crystal & symmetry & case & functional & remark & result \\
\hline
Si$_{2}$CN$_{4}$ (silicon carbodiimide nitride) & Aea2 & P$_{N}$, on the 8b site with 1 C neighbours at a mean 1.21 Å & DD-RSH-CAM & this charge state isn't settled & P–C nearest-neighbour bond length for charge +2 1.77 Å; displacement of P from the lattice site in charge state +2 1.38 Å; P–C nearest-neighbour bond length for charge +1 1.69 Å; displacement of P from the lattice site in charge state +1 1.02 Å; P–C nearest-neighbour bond length for charge 0 1.66 Å; displacement of P from the lattice site in charge state 0 0.96 Å \\
3C-silicon carbide & - & P$_{i}$ & r²SCAN & the guest may have taken a host atom's site & P–C nearest-neighbour bond length for charge +5 1.75 Å; P–C nearest-neighbour bond length for charge +3 1.78 Å \\